Computed values

Calculations on interstitial Co in m-HfO₂ (charge +2, spin 1/2, about Ci symmetry, nucleus: Hf with 7 O at 2.02 to 2.27 Å, 4.69 Å from the atom with the most spin, mean of 2 alike) with r2SCAN on HSE06 geometries yield a net unpaired spin inside the atomic Voronoi polyhedron of 0.003 electrons. Calculations on an As–vacancy defect pair (As_Si–Vac_Si) in quartz (SiO₂) [P3₂21] (charge 0, spin 1/2, about C1 symmetry, nucleus: Si with 4 O at 1.60 to 1.69 Å, 2.44 Å from the atom with the most spin) with r2SCAN on HSE06 geometries yield a net unpaired spin inside the atomic Voronoi polyhedron of 0.005 electrons. With r2SCAN on HSE06 geometries, we obtain for a Cl–vacancy defect pair (Cl_C–Vac_Si) in 4H-SiC [P6₃mc] (4H polytype, charge 0, spin 1/2, on the hexagonal site of C and the quasi-cubic site of Si, about C1 symmetry, nucleus: Si with 4 C at 1.84 to 1.90 Å, 1.84 Å from the atom with the most spin, the higher in isotropic coupling's size of 2 such) a net unpaired spin inside the atomic Voronoi polyhedron of 0.001 electrons. With r2SCAN on HSE06 geometries, we obtain for a B–N defect pair (B_Si–N_Si) in Si (charge -1, spin 1/2, about C3v symmetry, nucleus: Si with 4 Si at 2.35 to 2.36 Å, 8.13 Å from the atom with the most spin, mean of 3 alike) (remark: sensitive to the k-mesh) a net unpaired spin inside the atomic Voronoi polyhedron of 0.004 electrons. Calculations on a vacancy of O next to a vacancy of Si in Si2N2O [Cmc21] (charge -1, spin 1/2, about C1 symmetry, nucleus: Si with 1 O at 1.63 Å and 3 N at 1.69 to 1.76 Å, 1.69 Å from the atom with the most spin) with PBEsol on HSE06 geometries yield a net unpaired spin inside the atomic Voronoi polyhedron of 0.008 electrons. Calculations on a Si–O defect pair (Si_N–Oᵢ) in β-Si₃N₄ (charge 0, spin 1/2, on the N site with 3 Si at a mean 1.74 Å, about C1 symmetry, nucleus: Si with 1 N at 2.07 Å and 1 Si at 2.27 Å, part of the defect and with the most spin) with r2SCAN on HSE06 geometries (remark: this charge is never the stable one) yield a net unpaired spin inside the atomic Voronoi polyhedron of 0.628 electrons. Calculations on a Si vacancy defect in hafnon (HfSiO₄) (charge 0, spin 1, about C1 symmetry, nucleus: Hf with 8 O at 2.01 to 2.39 Å, 3.32 Å from the atom with the most spin) with PBEsol on HSE06 geometries (remark: a lower, rearranged state exists; the state is in doubt) yield a net unpaired spin inside the atomic Voronoi polyhedron of 0.012 electrons. With HSE06 hybrid DFT, we obtain for Cu on Zr's site in monoclinic ZrO2 [P21/c] (charge 0, spin 1/2, about C1 symmetry, nucleus: Zr with 7 O at 2.05 to 2.28 Å, 2.11 Å from the atom with the most spin) a net unpaired spin inside the atomic Voronoi polyhedron of -0.009 electrons, an integrated s spin density inside the atomic PAW sphere of -0.003 electrons, a site-projected net spin of p character (PAW sphere) of -0.001 electrons, a d contribution to the site's PAW-sphere spin magnetisation of -0.009 electrons and an atomic f spin population ρf (PAW sphere) of 0.001 electrons. With DD-PBE0 on HSE06 geometries, we obtain for a Ti-for-Hf substitution in monoclinic ordered Hf₀.₅Zr₀.₅O₂ [Pc] (polar orthorhombic phase, Hf and Zr in alternate (001) planes, charge -1, spin 1/2, about C1 symmetry, nucleus: Ti with 7 O at 2.03 to 2.42 Å, part of the defect and with the most spin) a net unpaired spin inside the atomic Voronoi polyhedron of 0.903 electrons.